Crystal & Case & Method & Remark & Result \\
\hline
(101) surface of α-cristobalite SiO2 with a single-silanol density of 4.9 nm⁻² & Cl atom (in C6H18ClGaSbSi2; bonded to Ga; accepting an H bond from O) of the adsorbed product of the step O-GaCl2* + Sb(SiMe3)3 → O-GaCl(Sb(SiMe3)2)* + SiMe3Cl (earlier: GaCl3 monomer binds at O-H and loses Cl as HCl), surface coverage 0.61 nm⁻² & r2SCAN on r2SCAN+rVV10 geometries & the product may have lower forms; less sure, as electrons probably drifted into a level that the hole pulls down & atoms-in-molecules (AIM) charge on Cl with the core vacancy present and its charge counted 0.08 e; screening electrons gained by the adsorbate with the core hole (Bader count, which overstates charge transfer) 0.13 \\
clean (-111)-oriented monoclinic HfO2 surface & Cl atom (in ClOS; bonded to S, and to Hf of the surface) of reacted SOCl2 (split into ClOS (on Hf and O) and Cl (on Hf)), surface coverage 0.76 nm⁻² & r2SCAN on r2SCAN+rVV10 geometries & other products may be lower & initial-state Bader charge of Cl (no core hole) -0.46 e; atoms-in-molecules (AIM) charge on Cl with the core vacancy present and its charge counted 0.09 e; screening electrons gained by the adsorbate with the core hole (Bader count, which overstates charge transfer) 0.28 \\
adsorbate-free W(110) & Cl atom (in ClSi; bonded to Si) of reacted SiCl2 (split into ClSi (on W) and Cl (on W)), surface coverage 0.88 nm⁻² & r2SCAN on r2SCAN+rVV10 geometries & other products may be lower & initial-state Bader charge of Cl (no core hole) -0.75 e; atoms-in-molecules (AIM) charge on Cl with the core vacancy present and its charge counted -0.08 e; screening electrons gained by the adsorbate with the core hole (Bader count, which overstates charge transfer) 0.83 \\
bare, unpassivated (0001) surface of the α polymorph of Al2O3 & Cl atom (in Cl5W; bonded to W; one of 3 alike) of reacted WCl6 (split into Cl5OW (with O from the slab, on Al) and Cl (on Al)), surface coverage 0.73 nm⁻² & r2SCAN on r2SCAN+rVV10 geometries & other products may be lower & initial-state Bader charge of Cl (no core hole) -0.46 e; spread of the Cl 2p3/2 initial-state shifts across like atoms (highest minus lowest) 0.30 eV \\
bare In0.5Ga0.5As(110) surface & Cl atom (bonded to As of the surface) of reacted Cl2 (split into Cl (on In) and Cl (on As)), surface coverage 0.69 nm⁻² & r2SCAN on r2SCAN+rVV10 geometries & the alloy is an ordered stand-in; other products may be lower & initial-state Bader charge of Cl (no core hole) -0.49 e; atoms-in-molecules (AIM) charge on Cl with the core vacancy present and its charge counted 0.08 e; screening electrons gained by the adsorbate with the core hole (Bader count, which overstates charge transfer) 0.40 \\
O-precovered Ru(0001) (0.25 ML, hcp sites, 2×2) & Cl atom (bonded to Si; one of 2 alike) of intact adsorbed SiMeCl3, surface coverage 0.99 nm⁻² & r2SCAN on r2SCAN+rVV10 geometries & at best metastable, as a reacted form is lower; the hole is probably overscreened in this small cell; a charge-transfer final state, so the main line may lie higher & atoms-in-molecules (AIM) charge on Cl with the core vacancy present and its charge counted -0.09 e; screening electrons gained by the adsorbate with the core hole (Bader count, which overstates charge transfer) 0.52 \\
adsorbate-free Mo(110) & Cl atom (bonded to Si) of intact adsorbed SiMeCl3, surface coverage 0.89 nm⁻² & r2SCAN on r2SCAN+rVV10 geometries & at best metastable, as a reacted form is lower; the hole is probably overscreened in this small cell; a charge-transfer final state, so the main line may lie higher & atoms-in-molecules (AIM) charge on Cl with the core vacancy present and its charge counted -0.10 e; screening electrons gained by the adsorbate with the core hole (Bader count, which overstates charge transfer) 0.68 \\
clean (001) face of TiSi2 in the C54 structure & Cl atom (in Cl3Mo; bonded to Mo, and to Ti of the surface; one of 2 alike) of reacted MoCl5 (split into Cl3Mo (on Si and Ti) and 2 × Cl (on Ti)), surface coverage 0.64 nm⁻² & r2SCAN on r2SCAN+rVV10 geometries & the thin slab distorts; the surface is metastable, as it has a lower form; may be in another magnetic state; other products may be lower & initial-state Bader charge of Cl (no core hole) -0.60 e; atoms-in-molecules (AIM) charge on Cl with the core vacancy present and its charge counted -0.04 e; screening electrons gained by the adsorbate with the core hole (Bader count, which overstates charge transfer) 0.66; spread of the Cl 2p3/2 initial-state shifts across like atoms (highest minus lowest) 0.06 eV \\
bare β-Ga2O3(010) & Cl atom (bonded to Hf; Cl-Hf 2.31 Å) of intact adsorbed HfCl4, coverage 0.73 per nm² & r2SCAN on r2SCAN+rVV10 geometries & the surface is metastable, as it has a lower form; at best metastable, as a reacted form is lower; a bond of the surface opens & initial-state Bader charge of Cl (no core hole) -0.56 e; atoms-in-molecules (AIM) charge on Cl with the core vacancy present and its charge counted 0.10 e; screening electrons gained by the adsorbate with the core hole (Bader count, which overstates charge transfer) 0.19 \\